At the HSE level, interstitial O near the interface of amorphous HfO2 on amorphous In3GaZn2O8 (0.5 Å into the amorphous In3GaZn2O8 from interface 2, bonded to 1 Hf + 1 O + 2 Zn at charge 0, bonded to 2 Hf + 1 Zn at charge -2) (remark: one site in one model; a metastable level; includes a wider rearrangement of the stack; the defect moves or rebonds away from this site; this method missed its lab check) shows an unrelaxed trap level (-1 → -2, initial-state geometry) above the valence band top of amorphous In3GaZn2O8 of 2.22 eV, a structural relaxation energy after vertical charging, q = -1 to q = -2 of 1.17 eV and a mass-weighted displacement ΔQ between charge states -1 and -2 of 4.0 amu^½ Å.